DFT results

PBE0@PBE run on orthorhombic F2HP in P212121, +1% biaxial strain in the (001) plane finished: computed E_g (direct) = 5.059 eV
HSE06 run on tetragonal CO2Ti2 in I-4m2, +3% uniaxial strain along [100], other dimensions held finished: computed E_g (direct) = 1.861 eV
GW (G0W0@PBEsol) run on TiSiO4 in P-6m2, +1% uniaxial strain along [11-20] finished: computed E_g (direct) = 6.935 eV
PBEsol run on rhombohedral BaFNSr in R3m finished: computed E_g (direct) = 1.483 eV